crystal, symmetry, case, method, remark, result
CuAu-I-type Ga₂SbAs (1 1 2) surface, -, -, r²SCAN+rVV10, -, surface energy 0.71 J/m2
beta-zirconium nitride bromide, -, -, "the RPA on parting layers (on PBEsol's orbitals, with r²SCAN+D4's spacing and relaxation)", -, exfoliation energy by the RPA 12.8 meV/Å²
monoclinic silver indium fluoride Ag₃InF₆, P2₁/c, -, HSE06 hybrid DFT, -, theoretical least direct gap 2.74 eV; theoretical band gap with spin-orbit coupling 2.65 eV
orthorhombic strontium tin selenide Sr₂SnSe₄, Ama2, -, r²SCAN+rVV10, -, volume 30.2 Å³/atom
tetragonal LaPd₄Au₂ intermetallic, I4/mmm, -, r2SCAN meta-GGA, -, shear modulus 34 GPa; Young's modulus 95 GPa
orthorhombic ScZr₂Co intermetallic, Pnma, "(3 0 1) surface plane, ISPIN = 1", r2SCAN meta-GGA, -, surface energy 1.69 J/m2
cubic palladium monosilicide (1 1 0) surface, P2₁3, -, r2SCAN meta-GGA, -, work function 4.75 eV
orthorhombic SmFe₂Al intermetallic, Pmma, -, r2SCAN meta-GGA, 4f moments left out; the magnetic order is undecided, magnetic moment 1.04 μB/atom